With HSE, we obtain for Os on Hf's site in monoclinic HfO2 in P21/c (net spin 1 μB at charge -1 and 0 μB at charge -2) (remark: the carrier changes its orbital on the way; such barriers missed their lab check, and real ones can be far lower) a classical capture barrier from the configuration-coordinate curves (electron capture at charge -1) of 0.00 eV and a Marcus capture barrier (electron capture at charge -1) of 0.00 eV.
With HISS, we obtain for Ag_i in β-Si3N4 in P63/m, hexagonal (net spin moment: 0 μB for charge -1, 1 μB for charge -2) (remark: one charge is never the lowest (negative U); one vibration describes it poorly; such barriers missed their lab check, and real ones can be far lower) a classical capture barrier from the configuration-coordinate curves (electron capture at charge -1) of 0.61 eV.
Calculations on the Na_i-Pt_Si associate in diamond cubic Si (net spin moment: 0 μB for charge +1, 1 μB for charge 0) with r²SCAN (remark: the spin is unsure; the carrier changes its orbital on the way; from an extrapolated curve; such barriers missed their lab check, and real ones can be far lower) yield a classical capture barrier from the configuration-coordinate curves (electron capture at charge +1) of 0.31 eV.
With HISS, we obtain for interstitial O in α-quartz SiO2 in P3221 (net spin 1 μB at charge +1 and 0 μB at charge 0, in a metastable form at charge +1) (remark: such barriers missed their lab check, and real ones can be far lower) a classical capture barrier from the configuration-coordinate curves (hole capture at charge 0) of 0.00 eV and a Marcus capture barrier (hole capture at charge 0) of 0.01 eV.
With r²SCAN, we obtain for the V_N-Si_Ga associate in α-GaN (net spin moment: 0 μB for charge +2, 1 μB for charge +1) (remark: the pair isn't bound at some charges; from an extrapolated curve; such barriers missed their lab check, and real ones can be far lower) a classical capture barrier from the configuration-coordinate curves (electron capture at charge +2) of 0.00 eV.